{"formula": "gallium aluminum nitride Ga₆AlN₇", "sg": "No. 8", "case": "neutral V_N center (site 3 of 7), supercell size: 28 atoms", "xc": "PBEsol", "remark": "doubtful", "net spin moment of the cell [μB]": 0.068, "largest spin moment on one atom [μB]": 0.004}
{"formula": "calcium magnesium oxide Ca₂MgO₃", "sg": "No. 71", "case": "(001) face, t_film = 14.6 Å", "xc": "HSE06", "ionization potential [eV]": 4.1}
{"formula": "silver germanide Ag₃Ge", "sg": "No. 194", "xc": "r2SCAN-L", "density of states within about 0.4 eV of the Fermi level [states/eV per atom]": 0.280}
{"formula": "B1 Rb1 S3(001) surface", "sg": "No. 14", "case": "t_film = 5.6 Å", "xc": "HSE06", "calculated smallest direct gap [eV]": 3.294}
{"formula": "intermetallic BaIrGa₂(101̄0) surface", "sg": "No. 166", "case": "t_film = 12.3 Å", "xc": "r2SCAN+SOC", "work function [eV]": 3.2}
{"formula": "C2 Ga1 Ge1 Hf4(112̄0) surface", "sg": "No. 187", "case": "t_film = 6.5 Å", "xc": "r²SCAN", "mean distance to the nearest neighbour [Å]": 2.255, "distance between the film's outermost nuclei [Å]": 4.954, "shortest distance between two atoms [Å]": 2.118}
{"formula": "Hf2TaNbC4", "sg": "I4/mmm", "case": "Cl substituting for C (next to 4 Hf, 1 Nb and 1 Ta), 1 in 16", "xc": "HSE06", "substitution energy [eV]": 2.3}
{"formula": "Al3N2As", "sg": "P3m1", "case": "neutral Al vacancy (site 6 of 6), 36-atom cell, from the pure elements", "xc": "PBEsol", "defect formation energy [eV]": 1.6}
{"formula": "Sc3Pd2In3", "sg": "P-62m", "case": "(10-10) surface, 19.2 Å film", "xc": "HSE06", "calculated band gap [eV]": 0.0}
{"formula": "intermetallic PtCu₂(001) surface", "sg": "No. 141", "case": "t_film = 11.1 Å", "xc": "PET-OMat-S (machine-learned potential)", "surface energy [J/m²]": 1.7}
{"formula": "KV2Br6", "sg": "P-31m", "xc": "r²SCAN", "density [g/cm³]": 3.640, "mean distance to the nearest neighbour [Å]": 2.666, "lattice constant a [Å]": 6.734, "lattice constant c [Å]": 7.207, "mean distance from Br to its 2 nearest neighbours [Å]": 2.589}
{"formula": "A15 W₃Si", "sg": "No. 223", "measured": "band gap 0 eV (A15, a metal, no gap)", "xc": "HSE06", "calculated band gap [eV]": 0.0}
{"formula": "intermetallic Pt₂Ni₃Al₅(101) surface", "sg": "No. 123", "case": "t_film = 5.8 Å", "xc": "PBEsol", "work function [eV]": 4.3}
{"formula": "potassium indium gallium telluride K₂InGaTe₄", "sg": "No. 82", "xc": "PBEsol", "volume [Å³ per atom]": 37}
{"formula": "cesium rubidium cadmium phosphide CsRbCd₂P₂", "sg": "No. 164", "xc": "RS-DDH", "calculated widest gap near the Fermi level [eV]": 0.947, "calculated gap between filled and empty levels [eV]": 0.947}
{"formula": "C2 Ge16 Pb1 Si1", "sg": "No. 6", "xc": "PBEsol", "density of states within about 0.4 eV of the Fermi level [states/eV per atom]": 0.159, "energy of mixing from SiGe8C and PbGe8C in the R3m structure [meV/atom]": 0.032}